When InAlF6 (space group P312) is calculated with DFT (r2SCAN), the volume is 11.8 Å³/atom.

We ran DFT (r2SCAN) on BeCu5Ni2 (space group P4/mmm) and found that its net spin moment is 0.00 μ_B/atom.